* Er2Mo2C3(10-1) surface (C2/m): r²SCAN surface energy σ 2.31 J/m^2